Computed values

[evGW@r²SCAN] C14H8Se2 (P21/c), +2% biaxial strain in the (100) plane: theoretical direct band gap = 4.706 eV
[DFT (r2SCAN)] HgAsSb (P3m1), +2% biaxial strain in the (0001) plane: V/N = 27.3 Å3/atom
[MS-PBEl] Au2PdSn4 (R-3m): density of states within about 0.2 eV of the Fermi energy = 0.423 states/eV per atom
[DFT (r2SCAN)] Ge7C (P-43m), +1.6% biaxial strain in the (111) plane, other dimensions held: nearest-neighbor distance averaged over all atoms = 2.251 Å, d_min(Ge–first shell) = 2.125 Å, longest center-to-vertex distance in the Ge coordination polyhedron = 2.457 Å